First-principles data

* H diffusion along the coincidence interface of Mo(110) with N-terminated wurtzite AlN(000-1), matched at 6:5 surface cells, rotated by 19.5°, AlN strained by 1.4% and -0.6%: r²SCAN (remark: this method missed its lab check; an idealized interface) segregation energy from the Mo lattice interior, most stable bulk site as reference (negative = stable segregation) -0.57 eV
* hydroxylated monoclinic HfO2(001), with 7.6 bridging OH per nm², then modified (OH replaced by F: 5.7 per nm²), recoil ejection of HfF from the surface, E_kick = 16.4 eV away from the surface along its normal, on HfF as a whole incl. bridging ligands, single run, 4 Hf-O, 1 Hf-F and 1 F-Hf anchoring bonds, Hf 1.16 Å below the topmost atom, 1.06 nm² cell, 0 K, fragment tracked as kicked atoms with attached ligands, dissociated ones removed: r2SCAN molecular dynamics (remark: may be off, as the trajectory didn't conserve energy well) sphere-projected magnetic moment of the leaving fragment at 161.8 fs 0.00 μ_B, sphere-projected magnetic moment of the leaving fragment at 223.3 fs 0.00 μ_B
* breaking of the Ti-O bond in a cluster model of TiO2, Ti(OH)2F-OTi(OH)3, on reaction with HF2⁻ in the aqueous phase, 1 M etchant, 3 more waters treated explicitly, bond from the metal to the incoming group forms first: r2SCAN-D4/SMD//B3LYP-D4 (remark: this method missed its lab check; the metal has fewer neighbors than in many solids, so may react far more easily than its film; the metal may hold too few waters; ωB97M-V's barriers on metals are below measured ones; forms with a further bridge, which can be much lower, were left out) per-bond log10 TST rate (rate in s⁻¹) for 1 M etchant at T = 25 °C 2.6
* the reaction N2O* → NO* + N* on Rh(111) precovered with 1.3 hfac per nm², 1.57 nm² cell, hfac: hexafluoroacetylacetonate: optB88-vdW//rev-vdW-DF2 (remark: the same calculation in rev-vdW-DF2 missed its lab check on clean surfaces' barriers; the clean surface's cell may differ in width) TS energy shift, covered minus clean surface, gas-referenced 0.08 eV
* Al-adatom-stabilized clean AlN(000-1)-(2×2) surface, reaction GaCl3(g) → GaCl2* + Cl* (dissociative adsorption; GaCl2 goes to the N rest atom and Cl to the Al adatom) at an adatom and the nearest rest atom (bare Al and bare N), A = 1.00 nm² per surface cell: rev-vdW-DF2//r2SCAN+rVV10 (remark: r2SCAN+rVV10 missed its lab check on barriers) activation barrier from the adsorbed state 0.37 eV, ΔE_TS with reactants at infinite separation as reference -4.50 eV
* gas-phase dissociative ionization e⁻ + Zr(NMe2)3(O2CH) → Zr(NMe2)2(O2CH) + NMe2⁺ (rearranged) + 2 e⁻: B2GP-PLYP-D3(BJ)//ωB97X-D3(BJ) (remark: not checked against measurements) thermochemical threshold at 0 K 9.66 eV
* product complex of the gas-phase reaction Ru(EtCp)(dmpd) + SiH(NH2)3 → RuH(EtCp) + Si(NH2)3(CH(C(CH2)(CH3))2), singlet; second reactant: a molecular model of a hydride on nitride; surface modeled: silicon nitride; dmpd: 2,4-dimethylpentadienyl: PBE0-D3(BJ)//ωB97X-D3(BJ) (remark: not checked against measurements) enthalpy at 298 K with respect to the infinitely separated reactants -1.8 kJ/mol
* Be (space group P63/mmc), shear plane (0001), shear direction [1-100], remaining stresses zero: RPBE (remark: not checked against measurements) γ_eng at τ_peak 14 %